Calculated properties

surface-bound Rh(C₂H₄)₂(acac) on Rh(111), acac: acetylacetonate by rev-vdW-DF2 (remark: this method missed its lab check on binding energies) -> harmonic Gibbs free energy of adsorption at 10 Pa and 200 °C -0.93 eV, harmonic Gibbs free energy of adsorption at 10 Pa and 300 °C -0.60 eV, harmonic Gibbs free energy of adsorption at 10 Pa and 400 °C -0.28 eV
adsorbed CH₃CH₂CH₃ on Mo(111) by optB88-vdW//rev-vdW-DF2 (remark: the same calculation in rev-vdW-DF2 missed its lab check on binding energies) -> harmonic Gibbs free energy of adsorption at 10 Pa and 200 °C 0.65 eV, harmonic Gibbs free energy of adsorption at 10 Pa and 300 °C 0.87 eV, harmonic Gibbs free energy of adsorption at 10 Pa and 400 °C 1.09 eV
Ru(dmbd)(CO)3 adsorbed on Ru(10-15), dmbd: 2,3-dimethylbutadiene by RPBE//rev-vdW-DF2 (remark: the same calculation in rev-vdW-DF2 missed its lab check on binding energies) -> harmonic Gibbs free energy of adsorption at 10 Pa and 200 °C 0.23 eV, harmonic Gibbs free energy of adsorption at 10 Pa and 300 °C 0.58 eV, harmonic Gibbs free energy of adsorption at 10 Pa and 400 °C 0.92 eV
TiF4 adsorbed on Si-terminated C54-TiSi2(111) by optB88-vdW//rev-vdW-DF2 (remark: the same calculation in rev-vdW-DF2 missed its lab check on binding energies) -> harmonic Gibbs free energy of adsorption at 10 Pa and 200 °C 0.78 eV, harmonic Gibbs free energy of adsorption at 10 Pa and 300 °C 0.99 eV, harmonic Gibbs free energy of adsorption at 10 Pa and 400 °C 1.20 eV